Simulation summary

Crystal; Symmetry; System; Functional; Remark; Result
zinc-blende GaAs; F-43m, no. 216; S_As-V_Ga associate, spin-polarized, total moment 1 μB at charge state -1 and 0 μB at charge state -2; HISS; -; "ΔQ in the one-dimensional configuration coordinate diagram (-1/-2) 4.01 amu^½ Å; max. atomic displacement, -1/-2 0.32 Å"
monoclinic HfO2; -; Nb_Hf-Si_Hf associate, spin-polarized, total moment 1 μB at charge state -2 and 2 μB at charge state -3; HISS; "may be a broken-symmetry spin state; the pair isn't bound at some charges"; "ΔQ in the one-dimensional configuration coordinate diagram (-2/-3) 1.84 amu^½ Å; max. atomic displacement, -2/-3 0.13 Å"
low quartz (SiO2); -; F_O-V_O associate, net spin moment: 1 μB for charge +2, 0 μB for charge +1, metastable defect configuration for charge +1; r2SCAN; "one charge is never the lowest (negative U); the pair isn't bound at some charges"; "ΔQ in the one-dimensional configuration coordinate diagram (+2/+1) 3.70 amu^½ Å; max. atomic displacement, +2/+1 0.56 Å"